Computed values

a NdSF(100) slab (space group P4/nmm) (terminated by a half layer of NdSF, with NdSF beneath, from the bulk band edges) was studied in r2SCAN meta-GGA (remark: 4f levels left out), where its EA equals 4.07 eV.